We ran r2SCAN on oxygen vacancy in amorphous In–Ga–O (In:Ga = 3:1) (Fermi level at the conduction band minimum, against ½O2) (remark: a learned potential made the glass; not checked against measurements) and found that its standard deviation among samples of the sum E_f(most stable site) + long-range Em, charge +2 is 0.17 eV.
We ran DD-PBE0 on HSE06 geometries on a complex of a Ca-on-Y substitution and a Ca-on-Y substitution (Ca_Y–Ca_Y) in cubic yttrium oxide (charge -1, spin 1/2, on the Y site with 6 O at a mean 2.28 Å and the Y site with 6 O at a mean 2.28 Å, about C1 symmetry, nucleus: Y with 6 O at 2.25 to 2.29 Å, 2.29 Å from the atom with the most spin) (remark: this charge is never the stable one; the isotropic part lacks core polarization) and found that its isotropic part of the ⁸⁹Y hyperfine tensor is 7.67 MHz and its anisotropic ⁸⁹Y hyperfine parameter b (A∥ = a + 2b) is -0.17 MHz.
We ran HSE06 on r2SCAN geometries on a Zn atom (bonded to 5 O; 3.74 Å from the defect) at interstitial H (charge -1; as H on metal; nearest metals Zn at 1.7 Å, In at 1.9 Å, Zn at 2.7 Å, Zn at 2.8 Å and Zn at 3.0 Å) in amorphous indium zinc oxide with an atomic In:Zn ratio of 1:5 (remark: such values missed their lab check; a learned potential made the glass; usually not the lowest form at this charge; includes a lasting rearrangement of the glass; the sign means little, as η is near 1) and found that its C_Q (e²qQ/h) of ⁶⁷Zn is -11.5 MHz.
When the reaction Ti(CH3CH(CH3)O)4* → Ti(CH3CH(CH3)O)3(CH3C(CH3)O)* + H* on Si-terminated C54-TiSi2(111) is calculated with RPBE//rev-vdW-DF2 (remark: DFT didn't follow the whole path; the reactant is unbound in this method, so this means little), the intrinsic activation energy of the surface step, from the adsorbed reactant is 1.64 eV.
When a Sn atom (in C4H13N2OSn; bonded to 2 N and O, and to 3 O of the surface) of the adsorbed product of the step O-Sn(NMe2)3* + H2O → O-Sn(NMe2)2(OH)* + HNMe2 (earlier: Sn(NMe2)4 binds at O-H and loses NMe2 as HNMe2) on hydroxylated (010) face of beta-Ga2O3 bearing 5.8 terminal and 5.8 bridging OH groups per square nanometer (coverage 0.73 per nm²) is calculated with r2SCAN ΔSCF on r2SCAN+rVV10 geometries (remark: its lab check passed, but had no case like this; its calibration, in a metal, may not carry over; the product may have lower forms), the Sn 3d5/2 BE (vs. E_vac of the adsorbate-free surface, one-point calibration to experiment) is 491.68 eV.
When CH3CH2I(a) → CH2CH2I(a) + H(a) on the Rh(111) surface with a preadsorbed fluorine density of 9.9 atoms/nm² (1.01 nm² cell) is calculated with optB88-vdW//rev-vdW-DF2 (remark: not checked against measurements), the energy of reaction with all species adsorbed separately is 0.59 eV.
We ran binary-encounter-Bethe (BEB) theory on G0W0 levels//ωB97X-D3(BJ) on gaseous In(NH2) (name: amidoindium) (remark: not checked against measurements) and found that its total ionization cross section at an incident electron energy of 70 eV is 7.84 Å², its total ionization cross section at an incident electron energy of 100 eV is 7.63 Å², its total ionization cross section at an incident electron energy of 200 eV is 6.22 Å², its total ionization cross section at an incident electron energy of 500 eV is 3.81 Å² and its total ionization cross section at an incident electron energy of 1000 eV is 2.36 Å².
When an O atom (bonded to C, and to Hf of the surface; O-C 1.17 Å, O-surface Hf 2.45 Å; one of 2 alike) of intact adsorbed dicobalt hexacarbonyl tert-butylacetylene on bare monoclinic-phase HfO2 (-111) substrate (coverage 0.76 per nm²) is calculated with HSE06 ΔSCF on r2SCAN+rVV10 geometries (remark: its lab check passed, but had no case like this; at best metastable, as a reacted form is lower; less sure, as electrons probably drifted into a level that the hole pulls down), the O 1s BE (vs. E_vac of the adsorbate-free surface, one-point calibration to experiment) is 538.40 eV and the XPS chemical shift of O 1s from the substrate component is 2.92 eV.